First-principles data

| formula | symmetry | method | cell volume per atom [Å³ per atom] |
|---|---|---|---|
| La$_3$Ag$_2$NiGa$_2$Sn | Amm2, no. 38 | GGA-PBEsol | 22.3 |